Crystal  Symmetry  Theory  Remark  Total magnetic moment per atom [μB per atom]
SnH<sub>4</sub>  I-43m, no. 217  rev-vdW-DF2  -  0.00
Sm<sub>4</sub>Fe<sub>3</sub>PdO<sub>12</sub>  P2<sub>1</sub>/c, no. 14  r2SCAN  4f moments left out  0.00
Mn2Be17  R-3m  PBE  -  0.23
Yb2Zr3O8  C2/m  r2SCAN  -  0.00